Within MEAM (force field), hcp aluminum (under biaxial strain of -2.4% in the (0001) plane) is found to have a lowest optical phonon frequency at Γ (imaginary shown as negative) of 116.7 1/cm. Within GGA-PBE, Pb3SSe2 (space group P-3m1) is found to have a lowest optical phonon frequency at Γ (imaginary shown as negative) of 39.75 1/cm. YGa2AlN4 (space group I-4m2) was studied in PET-OMAD-S (machine-learned potential), where its lowest optical phonon frequency at Γ (imaginary shown as negative) equals -239.6 1/cm. CdHgSTe (space group P3m1) (under biaxial strain of +1.6% in the (0001) plane) was studied in Stillinger-Weber (force field), where its lowest optical phonon frequency at Γ (imaginary shown as negative) equals 55.44 1/cm. GaAlAsSb (space group P3m1) (+5.4% shear strain between [1-100] and [0001]) was studied in PW91, where its lowest optical phonon frequency at Γ (imaginary shown as negative) equals 48.58 1/cm. Within PET-OMat-S (machine-learned potential), TiNbCu4Al2 (space group Pmm2) is found to have a lowest optical phonon frequency at Γ (imaginary shown as negative) of 104.4 1/cm. Within SevenNet-l3i5 (machine-learned potential), Zr4S7Se (space group R3m) is found to have a lowest optical phonon frequency at Γ (imaginary shown as negative) of 50.98 1/cm. As measured, unstrained SiO2 (amorphous) has a refractive index of 1.46 (infrared). As measured, unstrained SiO2 (phase not stated) has a size of the birefringence of 0.009. As measured, unstrained SiO2 (α-quartz, P3121) has an electronic permittivity of 2.4. beta-cristobalite SiO2 (space group I-42d) (+1% biaxial strain in the (001) plane, other dimensions held) was studied in GGA-PBE, where its lowest optical phonon frequency at Γ (imaginary shown as negative) equals 109.8 1/cm, its mean high-frequency relative permittivity equals 2.178, its mean long-wavelength refractive index equals 1.476 and its refractive index difference ne − no equals 0.000. IrNi2GeSi2 (space group Pm) was studied in PET-OMat-S (machine-learned potential), where its lowest optical phonon frequency at Γ (imaginary shown as negative) equals 81.46 1/cm. Within GFN1-xTB (tight binding), Pb6MgZnSe8 (space group P2/m) is found to have a lowest optical phonon frequency at Γ (imaginary shown as negative) of -39.81 1/cm. Within GGA-PBE, HfSnO4 (space group Cmmm) (applied [010]–[001] shear of +1.5%) is found to have a lowest optical phonon frequency at Γ (imaginary shown as negative) of 115.8 1/cm. Within PET-MAD-S 1.6 (machine-learned potential), SbAl2P3 (space group P3m1) is found to have a lowest optical phonon frequency at Γ (imaginary shown as negative) of 46.85 1/cm. A nanosheet of tantalum disulfide (TaS2) (biaxial in-plane strain ε = +1%) was studied in CHGNet 0.3.0 (machine-learned potential), where its lowest optical phonon frequency at Γ (imaginary shown as negative) equals 135.5 1/cm. In4AsN3 (space group P-43m) (+0.75% [111] uniaxial strain) was studied in PET-MAD-S 1.6 (machine-learned potential), where its lowest optical phonon frequency at Γ (imaginary shown as negative) equals 89.88 1/cm. Within GGA-PBEsol, ZrRu3C (space group Pm-3m) (at 6 GPa) is found to have a lowest optical phonon frequency at Γ (imaginary shown as negative) of 168.7 1/cm. Al2CTe (space group R3m) (applied [1-100]–[0001] shear of +1.5%) was studied in PET-OMat-S (machine-learned potential), where its lowest optical phonon frequency at Γ (imaginary shown as negative) equals 106.6 1/cm. In2GaNSb2 (space group P3m1) was studied in PET-MAD-S 1.6 (machine-learned potential), where its lowest optical phonon frequency at Γ (imaginary shown as negative) equals 36.47 1/cm. When unstrained HfO2 (phase not stated) is measured, the electronic permittivity is 4 (from refractive index squared). Within GGA-PBEsol, HfO2 (space group P42/nmc) (-1.5% biaxial strain in the (001) plane, other dimensions held) is found to have a lowest optical phonon frequency at Γ (imaginary shown as negative) of 112.9 1/cm and a mean high-frequency relative permittivity of 5.142. Al2AsSb (space group P-4m2) was studied in RPBE, where its lowest optical phonon frequency at Γ (imaginary shown as negative) equals 81.01 1/cm. Within PET-OMAD-S (machine-learned potential), ScGa2Al3N6 (space group P3m1) is found to have a lowest optical phonon frequency at Γ (imaginary shown as negative) of 70.10 1/cm. Within MACE-MPA-0 (machine-learned potential), Cs2Ge2Cl3I3 (space group P-4m2) is found to have a lowest optical phonon frequency at Γ (imaginary shown as negative) of -178.2 1/cm. yttrium monobromide (YBr) (space group P-3m1) was studied in rVV10, where its lowest optical phonon frequency at Γ (imaginary shown as negative) equals 32.38 1/cm. Within GGA-PBE, Ge2SSe (space group R-3m) is found to have a lowest optical phonon frequency at Γ (imaginary shown as negative) of -108.3 1/cm. Within MACE-MPA-0 (machine-learned potential), Pt2Ir2SiGe3 (space group Pm) is found to have a lowest optical phonon frequency at Γ (imaginary shown as negative) of 54.17 1/cm.